DFT results

r2SCAN run on TcN [Pm-3m], (310) face finished: E_vac − EF = 4.47 eV
r2SCAN run on IrPdGa2 [Fm-3m], (110) surface finished: E_vac − EF = 4.86 eV
rev-vdW-DF2 run on Nb7PdSe [P4/nmm], (001) face finished: E_vac − EF = 4.21 eV
r2SCAN run on Ni3Rh2AgGa4Bi [Cmcm], (010) face, no spin finished: E_vac − EF = 4.09 eV